crystal & system & theory & remark & log10 of the forward prefactor in s⁻¹ at 250 °C, with the adsorbed state as the initial state & log10[k(250 °C)/s⁻¹] for the adsorbed precursor state reacting \\
\hline
bare TiN(100) & reaction C6H6 → C6H5* + H* (by C-H scission, with the H going to the surface's N), 1.16 nm² cell, gas at 10 Pa & transition-state theory on r2SCAN+rVV10 & this method missed its lab check on sticking probabilities; its electronic state is in doubt; with estimated vibrations & 13.0 & -0.5 \\
Cu2O(100) with 5.6 bridging OH per nm² (a model of copper's native oxide) & reaction HfCl4 → HfCl3* + Cl* at a full inhibitor layer of butanethiol (bound by BuSH + OH* → C4H9S* + H2O; 5.6 per nm²), less one molecule per cell,, 1.43 nm² cell, gas at 10 Pa & transition-state theory on r2SCAN+rVV10 & not checked against measurements; from a constrained structure, not a true saddle; the top may be a constrained point on the way into the layer; with estimated vibrations & 12.2 & 4.6 \\
bare Cu(111) slab & reaction [C5H7O2]* + Hf(OtBu)4 → OtBu* + [C5H7O2]Hf(OtBu)3* (Hf(OtBu)4 = tetrakis(tert-butoxo)hafnium) at a full inhibitor layer of acetylacetone (enol) (bound by Hacac → C5H7O2* + ½ H2; 2.7 per nm²), 1.48 nm² supercell, gas pressure 10 Pa & transition-state theory on r2SCAN+rVV10 & not checked against measurements; from a constrained structure, not a true saddle; with estimated vibrations & 12.7 & -0.6 \\
amorphous HfO2 with 6.7 OH per 100 Å² of surface & reaction O-H* + HfCp2Cl2 → O-Hf(C5H5)2Cl* + HCl (HfCp2Cl2 = dichlorobis(cyclopentadienyl)hafnium) at a full inhibitor layer of acetylacetone (enol) (bound by Hacac + OH* → C5H7O2* + H2O; 3.3 per nm²), less one molecule per cell,, 1.19 nm² supercell, gas pressure 10 Pa & transition-state theory on r2SCAN+rVV10 & not checked against measurements; a higher saddle may lie on the way; from a constrained structure, not a true saddle; one patch of a glass that a learned potential made; the true top may be higher; with estimated vibrations & 13.4 & -16.1 \\
amorphous Al2O3 with 7.2 OH per 100 Å² of surface & reaction AsH3 → AsH2* + H*, 1.11 nm² supercell, gas pressure 10 Pa & transition-state theory on r2SCAN+rVV10 & this method missed its lab check on sticking probabilities; one patch of a glass that a learned potential made; the slab has a lower form; with estimated vibrations & 12.6 & -6.4 \\
bare Ru(0001) slab & reaction [C7H5O]* + HfCp(NMe2)3 → NMe2* + [C7H5O]Hf(C5H5)(NMe2)2* (HfCp(NMe2)3 = (cyclopentadienyl)tris(dimethylamido)hafnium) at a full inhibitor layer of benzaldehyde (bound by benzaldehyde → C7H5O* + ½ H2; 2.5 per nm²), 1.57 nm² supercell, gas pressure 10 Pa & transition-state theory on r2SCAN+rVV10 & not checked against measurements; a higher saddle may lie on the way; a surface atom is drawn up, over an unknown barrier; from a constrained structure, not a true saddle; with estimated vibrations & 8.4 & -12.3 \\
amorphous Si3N4 surface with 4.3 NH2 nm⁻² and 4.3 NH nm⁻² & reaction N-H* + Ru(EtCp)2 → N-Ru(EtCp)* + EtCpH (Ru(EtCp)2 = bis(ethylcyclopentadienyl)ruthenium) at a full inhibitor layer of pivalic acid (bound by tBuCOOH + NH2* → C5H9O2* + NH3; 3.4 per nm²), 1.16 nm² supercell, gas pressure 10 Pa & transition-state theory on r2SCAN+rVV10 & not checked against measurements; a structure isn't fully relaxed; from a constrained structure, not a true saddle; its edge-sharing tetrahedra may be unusually reactive; one patch of a glass that a learned potential made; the slab has a lower form; with estimated vibrations & 12.9 & -80.7 \\
α-cristobalite SiO2(101) surface with 4.9 OCH3 groups per nm² & reaction aniline → C6H6N(CH3)* + H* (in which the surface's O-C bond parts, with what it took from the surface in brackets), 1.63 nm² supercell, gas pressure 10 Pa & transition-state theory on r2SCAN+rVV10 & this method missed its lab check on sticking probabilities; with estimated vibrations & 10.5 & -15.8 \\